Calculated properties

DFT (PBEsol) run on NiPdCo6 (Pm, no. 6), (001) in-plane biaxial strain of -3% finished: volume = 10.5 Å^3/atom